At the OFR2 level, MoSeTe (space group Pnnm) (remark: doubtful: it includes the strain energy of another functional's geometry) shows a formation energy of -0.51 eV atom⁻¹.
At the r2SCAN level, TiNi$_6$Ge$_4$ (space group P$\bar{6}$m2) shows a formation energy of -0.34 eV atom⁻¹.